{"compound": "GaZn₂Cu", "space_group": "No. 194", "method": "r²SCAN+SOC", "density of states within about 0.2 eV of the Fermi level [states/eV per atom]": 0.267}
{"compound": "La4O4TeS", "space_group": "Cmmm", "method": "GGA-PBEsol", "elastic Debye temperature [K]": 264.7}
{"compound": "Cd₄BeS₅", "space_group": "No. 82", "system": "under 2 GPa pressure", "method": "mTASK", "calculated smallest direct gap [eV]": 3.467}
{"compound": "InSn", "space_group": "P4/mmm", "system": "+2% uniaxial strain along [100]", "method": "DFT-LDA", "remark": "doubtful: the k-mesh, or the interpolation on it, may be too coarse", "energy relative to the unstrained cell [meV/atom]": 2.674, "uniaxial stress, positive in tension [GPa]": 1.498}
{"compound": "SnPd₄", "space_group": "No. 10", "method": "HISS", "remark": "doubtful: it relaxed to a cell whose proportions differ from the given one's by over 8%", "calculated band gap [eV]": 0.00}
{"compound": "AlCuCoTi", "space_group": "No. 25", "method": "HSE", "remark": "doubtful: it includes the strain energy of another functional's geometry", "formation energy [eV/atom]": -0.02}
{"compound": "CuScMg", "space_group": "No. 107", "method": "optPBE-vdW", "formation energy [eV/atom]": -0.15}
{"compound": "Ge₃Pb₃C₂", "space_group": "No. 8", "method": "HSE", "density of states within about 0.2 eV of the Fermi level [states/eV per atom]": 0.175}
{"compound": "hcp iron", "lab value": "Fe (phase not stated): band gap = 0 eV (a metal, no gap)", "method": "GGA-PBEsol", "calculated band gap [eV]": 0.00}
{"compound": "Sc₄CSe₃", "space_group": "No. 65", "method": "MACE-MPA-0 (machine-learned potential)", "volume [Å³/atom]": 18.3}
{"compound": "Al2Te2ClBr", "space_group": "Cm", "method": "rVV10", "volume [Å³/atom]": 32.2}
{"compound": "monoclinic AlNbO4", "space_group": "C2/m", "method": "HSE", "calculated smallest direct gap [eV]": 5.374}
{"compound": "W₄VZr", "space_group": "No. 216", "method": "GGA-PBEsol", "Drude plasma energy (mean over directions) [eV]": 4.470, "resistivity times mean free path, ρλ (mean over directions) [10⁻¹⁶ Ω m²]": 12.60, "Poisson's ratio (Hill average)": 0.331, "longitudinal speed of sound in a polycrystal [km/s]": 5.013, "transverse speed of sound in a polycrystal [km/s]": 2.518, "elastic Debye temperature [K]": 325.8}
{"compound": "Pb₃TeSe₈", "space_group": "No. 166", "method": "HSE", "density of states within about 0.4 eV of the Fermi level [states/eV per atom]": 0.390}
{"compound": "Cu₂LuLaO₂Se₂", "space_group": "No. 99", "method": "r²SCAN", "volume [Å³/atom]": 17.0}
{"compound": "GaCo₂Sc₃", "space_group": "No. 123", "method": "r²SCAN+SOC", "density of states within about 0.2 eV of the Fermi level [states/eV per atom]": 0.381, "largest spin moment on one atom [μB]": 1.345, "largest orbital moment on one atom, in size [μB]": 0.042}